Simulation summary

Q: What does PBEsol give for a neutral P vacancy (site 5 of 6) in GaB2P3 [P3m1] (48-atom cell)?
A: The DOS within ~0.4 eV of E$_{F}$ is 0.079 states/eV per atom.